DFT results

Within transition-state theory on r2SCAN+rVV10, acetic acid adsorbed on clean TiN(100) (lateral cell area 1.16 nm², under 10 Pa of gas) (remark: not checked against measurements; its electronic state is in doubt) is found to have a log10 θ$_{eq}$ of the intact molecule at 250 °C, neglecting reactions of -1.5. Within ωB97X-D3(BJ), the transition state of the gas-phase protolysis Al(CH3CH(CH3)O)(CH3)2 + HCl → Al(CH3CH(CH3)O)(CH3)Cl + CH4 (singlet path) is found to have an absolute frequency of the imaginary mode of 639 cm^-1 and a Hirshfeld charge of the first reactant fragment of -0.04 e. Within HSE06 on r2SCAN+rVV10 geometries, antipolar orthorhombic (Pbca) HfO2 with Al on 6.25% of the cation sites, Si on 3.12% of the cation sites and compensating vacancies on 1.56% of the O sites (stress-free, one quasi-random Hf29Al2SiO63 cell) (remark: not checked against measurements) is found to have a ΔE relative to the polar Pca2_1 phase of 13.7 meV per formula unit. the reactant complex of the gas-phase reaction Ru(C2H5)Cp(CO)2 + Si(OH)(OSiH3)3 → RuCp(OH)(CO)2 + Si(OSiH3)3(CH2CH3) (singlet; second reactant: a molecular model of a lone silanol; surface modeled: silica) was studied in ωB97X-D3(BJ), where its d(Ru–C) for the bond broken by the reaction equals 2.13 Å, its Mayer bond order of the reaction's scissile Ru–C bond equals 0.90, its d(Si–O) for the bond broken by the reaction equals 1.63 Å, its Mayer bond order of the reaction's scissile Si–O bond equals 1.31, its Ru–O distance (bond formed in the reaction) equals 4.31 Å and its Mayer bond order (MBO) of the Ru–O bond created during the reaction equals 0.00. gaseous InMe(OH2) (name: aqua(methyl)indium) was studied in ωB97X-D3(BJ), where its In–C distance equals 2.247 Å, its In–O distance equals 2.696 Å and its C–In–O angle equals 76 deg. An In atom (with a share of the trapped electrons; neighbours O at 2.15, 2.16 and 2.24 Å; nearest metal In at 2.87 Å; 3.95 Å from the defect) at interstitial H (charge -1; as a hydroxyl; nearest metals Zn at 2.5 Å, Zn at 2.6 Å, Ga at 2.9 Å, In at 3.4 Å and Ga at 3.5 Å) in amorphous In-Ga-Zn oxide (In:Ga:Zn = 1:1:2) was studied in LAK on r2SCAN geometries (remark: such values missed their lab check, which had only other elements; a learned potential made the glass; metals trap two of the electrons, and in HSE06 such forms are almost never as stable as charge +1; the sign means little, as η is near 1), where its ¹¹⁵In quadrupole coupling C_Q (eQV_zz/h) equals -299 MHz and its asymmetry parameter of the nuclear quadrupole interaction equals 0.87. an isolated system of one neutral chlorine atom and one neutral vanadium atom (lowest state found, referenced to the free atoms) was studied in scalar-relativistic PBE0 (remark: not checked against measurements), where its two-body interaction energy at 0.5 Å separation equals 831.0 eV, its two-body interaction energy at 0.6 Å separation equals 494.0 eV, its two-body interaction energy at 0.7 Å separation equals 304.0 eV, its two-body interaction energy at 0.8 Å separation equals 182.6 eV, its two-body interaction energy at 0.9 Å separation equals 110.6 eV and its two-body interaction energy at 1 Å separation equals 69.51 eV. Within DFT-r2SCAN, the Σ9 (114)[1-10] symmetric tilt grain boundary in fluorite CoSi2 (remark: may include another fault beside the boundary; a lower structure may exist) is found to have a largest interstitial void radius, measured to the nearest nucleus of 2.30 Å. CH$_{3}$CHCHC adsorbed on the Co(0001) surface was studied in r2SCAN+rVV10//rev-vdW-DF2 (remark: the same calculation in rev-vdW-DF2 missed its lab check), where its formation energy relative to CH$_{4}$(g) and H$_{2}$(g) equals 4.13 eV. Within optB88-vdW on rev-vdW-DF2 geometries, an ordered monolayer of the phosphonic acid C12H27O3P (R-PO(OH)2 → RPO3* + H2, R = dodecyl) on clean W(110) single-crystal surface (4.04 molecules per square nanometre, with 2 in the computational cell) (remark: this kind of calculation missed its lab check; such changes were mostly too negative; noisy by about 0.05 eV) is found to have a WF shift vs. uncoated substrate of -1.65 eV. A C atom (bonded to 2 H and 2 C; one of 2 alike) of intact adsorbed Ru(EtCp)2 on bare Ir(111) (coverage 0.98 per nm²) was studied in RPBE ΔSCF on r2SCAN+rVV10 geometries (remark: not checked against measurements; partly dissociated, with a bond stretched by over 18%; at best metastable, as a reacted form is lower; the hole is probably overscreened in this small cell; a charge-transfer final state, so the main line may lie higher), where its core-level C 1s binding-energy shift (relative to C bonded to 2 H and 2 C in gaseous Ru(EtCp)2, after adding the adsorbate-free surface's work function) equals 0.80 eV. An O atom (bonded to 1 In and 2 Zn; to 2 In and 2 Zn without the defect; 3.22 Å from the defect) at an O vacancy (charge 0; the missing O was bonded to 3 In and 1 Zn; nearest metals In at 1.5 Å, In at 2.0 Å, Zn at 2.8 Å, In at 2.8 Å and In at 3.3 Å) in low-density amorphous InGaZnO$_{4}$ (5.24 g/cm³) was studied in DFT-r2SCAN (remark: not checked against measurements; a learned potential made the glass; with the core hole its sign may differ), where its ΔE$_{B}$(O 1s, initial state) with respect to the pristine-film O average equals -0.42 eV and its initial-state contribution to the O 1s binding energy shift, referenced to the same atom with no defect present equals -0.21 eV. Within ωB97M-V//r2SCAN+rVV10, the etch reaction SnF4(s) + 3 HCl(g) → SnFCl3(g) + 3 HF(g) of SnF$_{4}$ (bulk) (I4/mmm) (remark: only r2SCAN+rVV10 has a lab check's verdict) is found to have an overall reaction energy, normalized per atom removed of 0.74 eV. Within r2SCAN+rVV10, EtCOOH adsorbed on bare Cu2O(111) (coverage 0.81 per nm², intact) is found to have a shortest bond from adsorbate O to surface Cu of 1.85 Å, a shortest hydrogen-to-acceptor distance, O-H···O, with the H from the adsorbate of 1.47 Å, a maximum change in O–H bond length upon adsorption of 0.076 Å and a maximum change in C–O bond length upon adsorption of -0.062 Å. The reaction Si-O + H2O → Si-OH + H-O of one molecule with one Si-O bond in glassy Hf$_{2}$Si$_{2}$O$_{5}$N$_{2}$ (one site selected for a low TS, d(Si–O) = 1.64 Å, neighbors: 3 O + 1 N (attacked Si), 1 Si + 2 Hf (leaving O), angles to the bond at O = 90°, 138°) was studied in r2SCAN+rVV10 (remark: this method missed its lab check on reaction energies; a learned potential made the glass; other bonds change too; the search is unsure in glasses with a metal; the attacked bond doesn't fully break), where its reaction energy relative to the gas-phase molecule and the pristine glass (negative = exothermic) equals -0.51 eV. the gas-phase oxidative addition Pt(CH3)2(cod) + CH4 → PtH(CH3)3(cod) (cod: 1,5-cyclooctadiene) was studied in ωB97X-D3(BJ) (remark: the path may end in a higher isomer of the product), where its S(products) − S(reactants) at 298 K and 1 bar equals -153.4 J/(mol K) and its zero-point energy difference (products minus reactants) equals 10.3 kJ/mol.